First-principles data

PBEsol run on Ga5Al2As5Sb2 [R3m], +1.5% uniaxial strain along [0001] finished: volume = 24.7 Å³ per atom
r²SCAN run on Ruddlesden–Popper Nb2SrLi2O7 [I4/mmm, no. 139] finished: theoretical smallest direct gap = 2.465 eV
PBEsol run on PbMn2Cl6 [P-31m], +2% uniaxial strain along [0001] finished: net moment = 1.11 μB per atom
PBEsol run on hexagonal CoB (cobalt monoboride) [P63/mmc, no. 194] finished: lowest optical phonon at the zone centre (negative if imaginary) = 280.9 cm⁻¹